Simulation summary

1. RaPdO2 [Cmcm], neutral O vacancy, 32-atom cell: DFT-r2SCAN average outward displacement of the defect's nearest neighbors -0.068 Å, displacement d$_{max}$ of the most displaced host atom 0.274 Å
2. Ni2HoB2C [I4/mmm]: DFT-r2SCAN average volume per atom 10.7 A^3/atom
3. Al$_{4}$NP$_{2}$As [Cm], neutral P vacancy (V$_{P}$) (site 2 of 2), relative to the pure elements, supercell of 32 atoms: DFT-PBEsol formation energy 3.13 eV
4. ilmenite-type zinc tin trioxide, W dopant on a Zn site (W$_{Zn}$), sublattice concentration 1/8: DFT-HSE06 (remark: doubtful: the result may have an error that comes from the set-up or the analysis) highest spin moment of any atom 1.118 μB